HISS gives Cu2ZnBr4 (space group P-42m, no. 111) (under 3 GPa pressure) a calculated band gap of 3.52 eV. HSE gives CuGeF6 (space group P-1) a calculated band gap of 4.54 eV.